r2SCAN run on AsP4TaO10 in Pc finished: calculated VBM–CBM gap = 2.2 eV
TPSS run on S8SnWZr2 in C2/m finished: calculated VBM–CBM gap = 0.0 eV
r2SCAN run on Ce3Tl in Pm-3m, +2% biaxial strain in the (001) plane finished: calculated VBM–CBM gap = 0.0 eV
PBEsol run on GaIn3S4, two-dimensional (2D) nanosheet, +1% biaxial strain in its plane finished: calculated VBM–CBM gap = 1.8 eV